* BaGaPdZn2 (Imm2), at 2 GPa: rev-vdW-DF2 N(E) within ~0.2 eV of EF 0.499 states/eV per atom
* GeHfRu2 (P4/mmm): GGA-PBEsol average volume per atom 14.8 Å3/atom
* Br4Cl2Rb2Ti (C2/m): GGA-PBEsol static dielectric constant 11.5
* GaHfIr (F-43m), on the lattice of HfIrSn: vdW-DF2 N(E) within ~0.2 eV of EF 1.806 states/eV per atom, mean Fermi velocity ⟨vF⟩ 1.925 10⁵ m/s
* MoPt (P4/nmm): r²SCAN N(E) within ~0.2 eV of EF 0.578 states/eV per atom, mean Fermi velocity ⟨vF⟩ 5.712 10⁵ m/s, directionally averaged bare plasma frequency 6.465 eV, free-carrier plasma energy in the ab plane 7.160 eV, c-axis Drude plasma frequency 4.781 eV, direction-averaged ρλ 8.270 10⁻¹⁶ Ω m²
* Al3As2Sb (P31m): PET-OMat-S (machine-learned potential) Voigt–Reuss–Hill shear modulus 34.63 GPa, Young's modulus (Voigt–Reuss–Hill average) 87.11 GPa, C11 109.8 GPa, C12 40.60 GPa, C13 27.91 GPa, C33 127.0 GPa
* ordered In0.5Al0.25Ga0.25S (P1), on the lattice of In2AlGaSe4: GGA-PBEsol frequency of the lowest Γ-point optical mode (negative values denote imaginary frequencies) 25.78 cm^-1
* BiIn2O6Sb (Pmn2_1): HLE16 conduction-band effective mass 0.88 m₀
* Al2Ca2Se5 (P-3m1), +1.5% biaxial strain in the (0001) plane: HSE06+D3 strain perpendicular to the (0001) plane -1.157 %
* magnesite (MgCO3) (R-3c): PET-OMAD-S (machine-learned potential) C44 57.27 GPa, ν (Hill average) 0.230, polycrystalline longitudinal sound velocity 8.299 km/s, shear sound speed (polycrystalline) 4.913 km/s, θD from elastic constants 770.2 K [experimental value: C44 54.8 GPa (magnesite, 298 K), Poisson's ratio 0.251 (calcite type, 298 K, Hill average of single-crystal stiffnesses, ultrasonic pulse), longitudinal speed of sound 8.2 km/s (magnesite), transverse speed of sound 4.75 km/s (magnesite), Debye temperature 746.8 K (single crystal, 298 K, from elastic constants, Hill average from single-crystal elastic constants, ultrasonic pulse)]
* BiGaO4 (Cmmm), +4.5% shear strain between [100] and [001]: MACE-MPA-0 (machine-learned potential) ΔE vs. the undeformed cell 3.607 meV atom⁻¹, shear stress 2.065 GPa
* PbSnSSe (P2/m): PET-OMAD-S (machine-learned potential) formation energy -0.48 eV atom⁻¹